First-principles data

Formula, Symmetry, Theory, Remark, Heat of formation [eV per atom]
tetragonal Ba2O6PbZr, No. 123, MACE-MPA-0 (machine-learned potential), -, -2.6
Au2InSb, P21/m, DFT (LDA), doubtful: it includes the strain energy of another functional's geometry, -0.1
trigonal AsBiS2, No. 156, PBE+D3(BJ), -, -0.2
rhombohedral Al2Se2Te, No. 160, rev-vdW-DF2, doubtful: it includes the strain energy of another functional's geometry, -0.6
rhombohedral Co6LiO8Y, No. 146, PBE+U, -, -1.6
triclinic HfSe8W3, No. 1, SCAN, doubtful: it includes the strain energy of another functional's geometry, -0.2
orthorhombic AsB2N, No. 25, DFT-PBE, doubtful: it includes the strain energy of another functional's geometry, 0.1
rhombohedral Fe4Ni, No. 166, BLYP, doubtful: it includes the strain energy of another functional's geometry, 0.0